1. Al₂O₃(0001) (α phase, clean surface), surface Al atom (bonded to 3 O, and to N of the adsorbate; 0.5 Å above the adsorbate-free surface's top heavy atom) beside intact adsorbed SiH2(NHtBu)2, surface coverage 0.73 nm⁻²: r2SCAN on r2SCAN+rVV10 geometries (remark: partly dissociated, with a bond stretched by over 18%; a bond of the surface opens) ground-state partial charge on Al from Bader analysis 2.46 e, Bader charge on core-ionised Al, counting the hole's positive charge 2.92 e